Computed values

Al<sub>2</sub>CuPt<sub>3</sub>Y<sub>2</sub> (P3m1) was studied in PET-OMat-S (machine-learned potential), where its C<sub>44</sub> equals 45.19 GPa, its Hill-averaged Poisson ratio equals 0.317, its v<sub>L</sub> (polycrystal) equals 4.225 km s⁻¹, its polycrystalline transverse sound velocity equals 2.186 km s⁻¹ and its Debye temperature Θ<sub>D</sub> from the average sound velocity equals 274.6 K.
Within MACE-MPA-0 (machine-learned potential), Sc2O2S (P-3m1) is found to have a C<sub>44</sub> of 83.08 GPa, a Hill-averaged Poisson ratio of 0.259, a v<sub>L</sub> (polycrystal) of 7.850 km s⁻¹, a polycrystalline transverse sound velocity of 4.475 km s⁻¹ and a Debye temperature Θ<sub>D</sub> from the average sound velocity of 617.2 K.
Within SevenNet-l3i5 (machine-learned potential), CuIn3Sb2S2 (P-4m2) is found to have a C<sub>44</sub> of 19.44 GPa, a Hill-averaged Poisson ratio of 0.366, a v<sub>L</sub> (polycrystal) of 3.647 km s⁻¹, a polycrystalline transverse sound velocity of 1.677 km s⁻¹ and a Debye temperature Θ<sub>D</sub> from the average sound velocity of 184.2 K.
PdCo<sub>2</sub>Mn (P4mm) was studied in PET-OMat-S (machine-learned potential), where its C<sub>44</sub> equals 93.55 GPa, its Hill-averaged Poisson ratio equals 0.336, its v<sub>L</sub> (polycrystal) equals 5.082 km s⁻¹, its polycrystalline transverse sound velocity equals 2.526 km s⁻¹ and its Debye temperature Θ<sub>D</sub> from the average sound velocity equals 360.7 K.